DFT results

[r2SCAN-D4/SMD//B3LYP-D4] the aqueous cleavage of the Mo-N bond of MoO2(OH)-NHMoO2OH (a cluster model of the oxidised surface of a nitride of Mo) by H3PO4, 3 further explicit waters, etchant at 1 mol/L, a path on which the metal first binds the new group (remark: this method missed its lab check; the change with temperature is unreliable; rough, as its top isn't a saddle; the metal has fewer neighbors than in many solids, so may react far more easily than its film; the metal may hold too few waters; ωB97M-V's barriers on metals are below measured ones; forms with a further bridge, which can be much lower, were left out): log₁₀(k_TST/s⁻¹) per bond (80 °C, [etchant] = 1 M) = 10.0, log₁₀(k_TST/s⁻¹) per bond (160 °C, [etchant] = 1 M) = 10.0
[RPBE//rev-vdW-DF2] the reaction HCOOH* → CHOH* + O* on Ru(0001) precovered with 2.9 CH2CHCH2 per nm², 1.02 nm² cell (remark: an adsorbed state may be short-lived): Ea of the reverse step, with the products adsorbed apart as the reference = 0.97 eV
[ωB97M-V/SMD//B3LYP-D4] NH4⁺-assisted Si–Ge cleavage by aqueous HF2⁻ in the SiH3-GeH3 model of SiGe, associative route in 1 M pre-associated etchant with 3 extra explicit solvent waters (remark: this method missed its lab check; no saddle was found, so a constrained structure stands in for it): G_rel(TS2) at 25 °C (Si–Ge bond rupture, isolated reactants = 0) = 81.1 kJ/mol
[rev-vdW-DF2] the reaction AlH3(N(CH3)3)* → AlH2(N(CH3)3)* + H* on Al-terminated Al3Ta(110) precovered with 8.6 CH3O per nm², 1.4 nm² cell (remark: this method missed its lab check on clean surfaces' barriers; the layer has a lower arrangement that the search missed; the surface itself rearranges; the layer rearranges into a higher form than its reference, and a lower one may exist; only an estimate, as no saddle converged; it binds differently on the clean surface; the clean surface's value is doubtful): transition-state energy relative to that on the clean surface, both referenced to the gas phase = 1.64 eV
[optB88-vdW//rev-vdW-DF2] the reaction Ta(CH3O)4N* → Ta(CH3O)4* + N* on N-terminated ε-TaN(10-11) (remark: the same calculation in rev-vdW-DF2 missed its lab check; the saddle has no imaginary mode on a rigid slab; the barrier may be too low, as DFT didn't follow the whole path): activation energy (Ea) relative to the adsorbed reactant state = 0.69 eV
[HISS] interstitial H in amorphous In-Ti oxide (In:Ti = 5:1), mean over sites (remark: a learned potential made the glass; not checked against measurements; some of its traps are shallow in r2SCAN, and may ionise in a larger cell): E_rel of OH next to two trapped electrons (charge -1, hydride taken as zero) = -0.46 eV
[collision-limit rate theory on PBE0-D3(BJ)//ωB97X-D3(BJ)] the gas-phase ligand exchange MnCp2 + Al(CH3)3 → Mn(CH3)Cp + Al(CH3)2Cp (remark: not checked against measurements; no saddle was found, and the real rate may be far lower; a ground state's spin is unsure): log10 rate constant (upper bound, cm3 molecule-1 s-1, 100 °C, high-P limit) = -16.2, log10 rate constant (upper bound, cm3 molecule-1 s-1, 200 °C, high-P limit) = -14.7, log10 rate constant (upper bound, cm3 molecule-1 s-1, 300 °C, high-P limit) = -13.6, log10 rate constant (upper bound, cm3 molecule-1 s-1, 400 °C, high-P limit) = -12.9
[HSE06] baddeleyite (ZrO2), Nb_Zr, charge 0, spin 1/2, about C1 symmetry, nucleus: Nb with 7 O at 2.00 to 2.27 Å, part of the defect and with the most spin (remark: transition-metal guests' couplings missed their lab check; the orbital term is left out, and may be large): anisotropic hyperfine constant b of ⁹³Nb (A∥ = a + 2b) = 112 MHz
[PBEsol] hydroxylated m-HfO2(-111) with 2.3 terminal and 2.3 bridging OH groups per nm², band of the O-H stretch of hydrogen-bonded OH bonded to two Hf (2 modes per cell) at the reacting site before the step O-H* + MoOCl4 → O-MoOCl3* + HCl, simulation cell of 1.3 nm² (remark: not checked against measurements; other bonds also changed, which the equation doesn't show): integrated IR absorption intensity per cell, polarised along the surface normal = 93 km/mol
[HSE06] zinc-blende GaP in F-43m, Sn on P's site, charge +1, spin 1, about C3v symmetry, nucleus: P with 4 Ga at 2.32 to 2.37 Å, 3.99 Å from the atom with the most spin, mean of 3 alike (remark: the ground state is unsure; the isotropic part lacks core polarization): eigenvalue of A(³¹P) closest to zero = -1.36 MHz, ³¹P principal hyperfine coupling constant (intermediate in magnitude) = -3.38 MHz, ³¹P A-tensor principal component of greatest magnitude = 13.3 MHz
[rev-vdW-DF2] CH3 adsorbed on Mo(321) with a precoverage of 1.2 C6H6 nm⁻², A = 1.67 nm² (remark: this method missed its lab check on clean surfaces; the clean surface's cell may differ in width): change in E_ads with respect to the pristine surface (positive = less strongly bound) = 0.04 eV
[rev-vdW-DF2] hydroxylated α-Al2O3(0001), with 15.3 bridging OH per nm², ordered monolayer of the aminosilane C16H34F3NSi (O-H* + R-SiMe2(NMe2) → O-SiMe2R* + HNMe2, R = 12,12,12-trifluorododecyl) (remark: this kind of calculation missed its lab check): surface density that minimises the energy per adsorbed molecule (2.04, 2.56 and 3.41 compared) = 2.56 molecules/nm²
[harmonic transition-state theory on optB88-vdW//rev-vdW-DF2] reaction Ni(CO)4* → Ni(CO)3* + CO* on Ni-terminated δ-Ni2Si(100) (axes b < a < c) precovered with 2.9 N(CH3)2 per nm², A = 1.05 nm² (remark: the same calculation in rev-vdW-DF2 missed its lab check on clean surfaces' barriers; the layer rearranges into a higher form than its reference, and a lower one may exist; an adsorbed state may be short-lived; it may split as it lands; the saddle is mainly another motion than the bond's breaking; may be too fast, as any rise to the separated fragments isn't counted): log10(kf/s⁻¹) at 200 °C = 12.6, log10(kf/s⁻¹) at 300 °C = 12.6, log10(kf/s⁻¹) at 400 °C = 12.6
[r2SCAN] Si in No. 227, Si-site Be impurity at the 90-degree Shockley partial dislocation, Burgers vector 1/6⟨112⟩, line along ⟨110⟩, glide plane (111), core structure: glide set, with the double-period reconstruction, one defect per 15.4 Å of line (remark: not checked against measurements): ε(0/-1) − E_VBM,bulk at the core = 0.24 eV, 0/-1 charge-state transition energy in the bulk crystal, away from the dislocation, referenced to the bulk valence band edge = 0.10 eV, -1/-2 charge-state transition energy in the bulk crystal, away from the dislocation, referenced to the bulk valence band edge = 0.29 eV
[HISS + one-dimensional multiphonon theory with HSE06 coupling] alpha-quartz SiO2, (H_i + Zr_Si) complex, overall spin moment 0 μB when the defect charge is +1, 1 μB when it is 0 (remark: one charge is never the lowest (negative U); from an extrapolated curve; depends on where the coupling is taken; such values missed their lab check badly, and real capture can be far faster): direct NMP electron capture cross section, 300 K, charge state +1 = 1.4e-15 cm²
[LAK on r2SCAN geometries] amorphous In-Ga-Zn oxide (In:Ga:Zn = 3:2:1), Ga atom (bonded to 5 O; 3.53 Å from the defect) at an O vacancy holding two H (charge 0; as two H on metals; the missing O was bonded to 2 In and 2 Ga; nearest metals Ga at 1.6 Å, Ga at 1.9 Å, In at 2.9 Å, In at 3.4 Å and In at 3.5 Å) (remark: such values missed their lab check; a learned potential made the glass; includes a lasting rearrangement of the glass): C_Q(⁷¹Ga) = 9.0 MHz